Task: estimate the DFT (r2SCAN) result for the (110) surface plane of Al5Pt4Rh (#83) (9.5-Å-thick slab).
Answer: surface formation energy 1.75 J/m^2

Q: What does DFT (PBEsol) give for the (110) surface plane of Ge4IrRh (#141) (4.2-Å-thick slab)?
A: The surface formation energy is 1.12 J/m^2.

Task: estimate the mBEEF result for the (110) surface of MgMnAu2 (P4/mmm) (4.5 Å film) (remark: doubtful: it includes the strain energy of another functional's geometry).
Answer: surface formation energy 0.96 J/m^2

Q: What does SevenNet-0 (machine-learned potential) give for the (010) surface plane of Fe4NiPd3 (#12) (5.4-Å-thick slab)?
A: The surface formation energy is 2.00 J/m^2.

Task: estimate the PET-OMat-S (machine-learned potential) result for the (11-20) surface plane of AuIn2Ni (#164) (6.2-Å-thick slab).
Answer: surface formation energy 0.74 J/m^2

Task: estimate the DFT (PBEsol) result for the (010) surface plane of P2Zn (#33) (10.2-Å-thick slab).
Answer: surface formation energy 1.20 J/m^2

Q: What does DFT (LDA) give for the (110) surface plane of CaLa2Mg (#99) (13.0-Å-thick slab) (remark: doubtful: it includes the strain energy of another functional's geometry)?
A: The surface formation energy is 0.75 J/m^2.

Task: estimate the r²SCAN+D3(BJ)+SOC result for the (110) surface plane of AuCuRhZn (#216) (6.4-Å-thick slab).
Answer: surface formation energy 1.99 J/m^2

Q: What does SevenNet-0 (machine-learned potential) give for the (101) surface of Sc3CuAl2 (P4/mmm) (6.1 Å film)?
A: The surface formation energy is 1.32 J/m^2.

Task: estimate the DFT (PBEsol) result for the (11-20) surface plane of AgAl2Au2Ca (#164) (8.9-Å-thick slab).
Answer: surface formation energy 1.12 J/m^2

Task: estimate the EAM (force field) result for the (001) surface plane of Pt8W (#139) (7.8-Å-thick slab).
Answer: surface formation energy 2.16 J/m^2

Task: estimate the MS2 result for the (100) surface plane of H4K2Pt (#136) (11.1-Å-thick slab) (remark: doubtful: it includes the strain energy of another functional's geometry).
Answer: surface formation energy 0.23 J/m^2

Task: estimate the SG4 result for the (11-20) surface plane of As3In5NSb (#160) (4.2-Å-thick slab) (remark: doubtful: it includes the strain energy of another functional's geometry).
Answer: surface formation energy 0.28 J/m^2

Task: estimate the rev-vdW-DF2 result for the (100) surface of W5Ag3 (Immm) (6.7 Å film) (remark: doubtful: it includes the strain energy of another functional's geometry).
Answer: surface formation energy 2.02 J/m^2

Task: estimate the DFT (PBEsol) result for the (110) surface plane of GeRu3Si2 (#123) (6.2-Å-thick slab).
Answer: surface formation energy 1.84 J/m^2

Task: estimate the DFT (LDA) result for the (100) surface plane of Ag2S3Si (#36) (11.4-Å-thick slab) (remark: doubtful: it includes the strain energy of another functional's geometry).
Answer: surface formation energy 0.22 J/m^2